Computed values

compound	space group	functional	result	measured
half-Heusler yttrium palladium bismuthide	No. 216	GGA-PBE	net moment 0.0 μB per atom	-
ZnMn<sub>2</sub>O<sub>4</sub> (zinc manganese oxide)	No. 88	r²SCAN	density 5.34 g/cm³; cohesive energy 4.73 eV/atom	ZnMn2O4 (hetaerolite, I41/amd): density 5.252 g/cm³ (X-ray density)
Li4Mg3O5	R-3m	r²SCAN	density 2.93 g/cm³; energy above competing phases 27 meV/atom; cohesive energy 4.59 eV/atom	-
Li<sub>4</sub>NbSe<sub>2</sub>Cl<sub>3</sub>	No. 160	HSE06+D3	energy of formation -1.8 eV per atom	-
HfSe<sub>3</sub> (hafnium triselenide)	No. 11	HSE06+D3	calculated least direct gap 1.03 eV; density 7.75 g/cm³; energy above competing phases -58 meV/atom	-
Cs<sub>2</sub>AgHgCl<sub>6</sub>	No. 139	r²SCAN+rVV10	net moment 0.0 μB per atom	-
BaTeO<sub>4</sub> (barium tellurate)	No. 15	AFQMC on cohesion (with the RPA's size correction)	cohesive energy by AFQMC 4.49 eV per atom; share of the cohesive energy that comes from correlation 51 %	-
Mn2Ni2GeAs	P-4m2	r²SCAN	calculated band gap 0.0 eV	-